[hybrid DFT (HSE06)] G-La₂O₇Si₂, temperature: 300: lattice thermal conductivity in its best direction at 300 K by the Boltzmann equation in HSE06 = 1.50 W/(m K), mean lattice thermal conductivity with one isotope of each element at 300 K by the Boltzmann equation in HSE06 = 1.44 W/(m K), share of the heat-carrying phonons' scattering that is by four-phonon collisions at 300 K by the Boltzmann equation in HSE06 = 13.1 %, free path beyond which half of the heat is carried at 300 K by the Boltzmann equation in HSE06 = 8.1 nm, lattice thermal conductivity along a at 300 K by the Boltzmann equation in HSE06 = 1.38 W/(m K), lattice thermal conductivity along b at 300 K by the Boltzmann equation in HSE06 = 1.43 W/(m K)
[hybrid DFT (HSE06)] Al₃GaO₆ (R3, rhombohedral), temperature: 300: lattice thermal conductivity in its best direction at 300 K by the Boltzmann equation in HSE06 = 19.32 W/(m K), mean lattice thermal conductivity with one isotope of each element at 300 K by the Boltzmann equation in HSE06 = 18.45 W/(m K), share of the heat-carrying phonons' scattering that is by four-phonon collisions at 300 K by the Boltzmann equation in HSE06 = 2.6 %, free path beyond which half of the heat is carried at 300 K by the Boltzmann equation in HSE06 = 78.5 nm, lattice thermal conductivity along a at 300 K by the Boltzmann equation in HSE06 = 17.84 W/(m K), lattice thermal conductivity along b at 300 K by the Boltzmann equation in HSE06 = 17.84 W/(m K)
[hybrid DFT (HSE06)] Na3Au5S4 (Ccc2), temperature: 300: lattice thermal conductivity in its best direction at 300 K by the Boltzmann equation in HSE06 = 0.89 W/(m K), mean lattice thermal conductivity with one isotope of each element at 300 K by the Boltzmann equation in HSE06 = 0.73 W/(m K), share of the heat-carrying phonons' scattering that is by four-phonon collisions at 300 K by the Boltzmann equation in HSE06 = 15.0 %, free path beyond which half of the heat is carried at 300 K by the Boltzmann equation in HSE06 = 21.8 nm, lattice thermal conductivity along a at 300 K by the Boltzmann equation in HSE06 = 0.80 W/(m K), lattice thermal conductivity along b at 300 K by the Boltzmann equation in HSE06 = 0.89 W/(m K)
[hybrid DFT (HSE06)] Nb₃O₆Y (P-62m, hexagonal), temperature: 300: lattice thermal conductivity in its best direction at 300 K by the Boltzmann equation in HSE06 = 43.00 W/(m K), mean lattice thermal conductivity with one isotope of each element at 300 K by the Boltzmann equation in HSE06 = 34.33 W/(m K), share of the heat-carrying phonons' scattering that is by four-phonon collisions at 300 K by the Boltzmann equation in HSE06 = 2.5 %, free path beyond which half of the heat is carried at 300 K by the Boltzmann equation in HSE06 = 52.0 nm, lattice thermal conductivity along a at 300 K by the Boltzmann equation in HSE06 = 43.00 W/(m K), lattice thermal conductivity along b at 300 K by the Boltzmann equation in HSE06 = 43.00 W/(m K)
[hybrid DFT (HSE06)] B₆P (R-3m, rhombohedral), temperature: 300, grain: 2: lattice thermal conductivity in its best direction at 300 K by the Boltzmann equation in HSE06 = 229.00 W/(m K), mean lattice thermal conductivity with one isotope of each element at 300 K by the Boltzmann equation in HSE06 = 251.00 W/(m K), share of the heat-carrying phonons' scattering that is by four-phonon collisions at 300 K by the Boltzmann equation in HSE06 = 0.9 %, free path beyond which half of the heat is carried at 300 K by the Boltzmann equation in HSE06 = 600.6 nm, lattice thermal conductivity along a at 300 K by the Boltzmann equation in HSE06 = 229.00 W/(m K), lattice thermal conductivity along b at 300 K by the Boltzmann equation in HSE06 = 229.00 W/(m K) [measured: thermal conductivity = 0.38 W/(cm K), or 38 W/(m K) (rhombohedral)]
[hybrid DFT (HSE06)] calcite-type BGaO₃ (R-3c, rhombohedral), temperature: 300: lattice thermal conductivity in its best direction at 300 K by the Boltzmann equation in HSE06 = 15.81 W/(m K), mean lattice thermal conductivity with one isotope of each element at 300 K by the Boltzmann equation in HSE06 = 15.92 W/(m K), share of the heat-carrying phonons' scattering that is by four-phonon collisions at 300 K by the Boltzmann equation in HSE06 = 3.0 %, free path beyond which half of the heat is carried at 300 K by the Boltzmann equation in HSE06 = 34.1 nm, lattice thermal conductivity along a at 300 K by the Boltzmann equation in HSE06 = 15.53 W/(m K), lattice thermal conductivity along b at 300 K by the Boltzmann equation in HSE06 = 15.53 W/(m K)
[hybrid DFT (HSE06)] BeB2O4 (Pc), temperature: 300: lattice thermal conductivity in its best direction at 300 K by the Boltzmann equation in HSE06 = 155.37 W/(m K), mean lattice thermal conductivity with one isotope of each element at 300 K by the Boltzmann equation in HSE06 = 136.59 W/(m K), share of the heat-carrying phonons' scattering that is by four-phonon collisions at 300 K by the Boltzmann equation in HSE06 = 1.2 %, free path beyond which half of the heat is carried at 300 K by the Boltzmann equation in HSE06 = 226.2 nm, lattice thermal conductivity along a at 300 K by the Boltzmann equation in HSE06 = 116.07 W/(m K), lattice thermal conductivity along b at 300 K by the Boltzmann equation in HSE06 = 128.75 W/(m K)
[hybrid DFT (HSE06)] HfZr3O8 (P1): lattice thermal conductivity in its best direction at 300 K by the Boltzmann equation in HSE06 = 8.85 W/(m K)
[hybrid DFT (HSE06)] HScSe (P-6m2, hexagonal), temperature: 300, grain: 20: lattice thermal conductivity in its best direction at 300 K by the Boltzmann equation in HSE06 = 19.61 W/(m K), mean lattice thermal conductivity with one isotope of each element at 300 K by the Boltzmann equation in HSE06 = 20.88 W/(m K), share of the heat-carrying phonons' scattering that is by four-phonon collisions at 300 K by the Boltzmann equation in HSE06 = 7.2 %, free path beyond which half of the heat is carried at 300 K by the Boltzmann equation in HSE06 = 28.3 nm, lattice thermal conductivity along a at 300 K by the Boltzmann equation in HSE06 = 17.48 W/(m K), lattice thermal conductivity along b at 300 K by the Boltzmann equation in HSE06 = 17.48 W/(m K)
[hybrid DFT (HSE06)] BaNiO₃ (Pnma, orthorhombic): lattice thermal conductivity in its best direction at 300 K by the Boltzmann equation in HSE06 = 38.90 W/(m K)
[hybrid DFT (HSE06)] AlAsO₄ (Cmmm, orthorhombic), temperature: 300: lattice thermal conductivity in its best direction at 300 K by the Boltzmann equation in HSE06 = 70.36 W/(m K), mean lattice thermal conductivity with one isotope of each element at 300 K by the Boltzmann equation in HSE06 = 51.18 W/(m K), share of the heat-carrying phonons' scattering that is by four-phonon collisions at 300 K by the Boltzmann equation in HSE06 = 4.2 %, free path beyond which half of the heat is carried at 300 K by the Boltzmann equation in HSE06 = 76.5 nm, lattice thermal conductivity along a at 300 K by the Boltzmann equation in HSE06 = 55.73 W/(m K), lattice thermal conductivity along b at 300 K by the Boltzmann equation in HSE06 = 27.15 W/(m K)
[hybrid DFT (HSE06)] SrFe2O4 (P21), temperature: 300 (remark: without scattering by spins): lattice thermal conductivity in its best direction at 300 K by the Boltzmann equation in HSE06 = 1.85 W/(m K), mean lattice thermal conductivity with one isotope of each element at 300 K by the Boltzmann equation in HSE06 = 1.64 W/(m K), lattice thermal conductivity along a at 300 K by the Boltzmann equation in HSE06 = 1.73 W/(m K), lattice thermal conductivity along b at 300 K by the Boltzmann equation in HSE06 = 1.47 W/(m K), lattice thermal conductivity along c at 300 K by the Boltzmann equation in HSE06 = 1.69 W/(m K)